First-principles data

ωB97X-D3(BJ) run on gaseous Cr(OAc)3⁺, triplet, cation of: tris(acetato)chromium finished: Hirshfeld charge on the Cr atom = 0.80 e, least positive Hirshfeld charge on one acetato ligand = 0.05 e, most positive Hirshfeld charge on one acetato ligand = 0.07 e, Hirshfeld spin population on the Cr atom = 2.03, lowest Hirshfeld spin population on one acetato ligand = -0.04, highest Hirshfeld spin population on one acetato ligand = 0.04